DFT results

We ran HSE on CsAg₃F₆ (P1, #1) and found that its theoretical band gap is 2.19 eV.
We ran r2SCAN+U on Ca₂MnRuO₆ (C2/m, #12) and found that its theoretical band gap is 0.00 eV.
When TiNb2Te4 (C2/m) is calculated with HSE, the theoretical band gap is 0.00 eV.
When MgZn₂Sb₂ (P3̄m1, #164) is calculated with HSE, the theoretical band gap is 0.00 eV.
When K₂TcBr₆ (Fm3̄m, #225) is calculated with HSE, the theoretical band gap is 2.50 eV.
We ran r²SCAN on MgNbO₃F (C2/m, #12) and found that its theoretical band gap is 4.89 eV.
When KLuBeS₃ (Cmcm, #63) is calculated with HSE, the theoretical band gap is 3.59 eV.
When FePtO₄ (Cmmm, #65) is calculated with HSE, the theoretical band gap is 0.00 eV.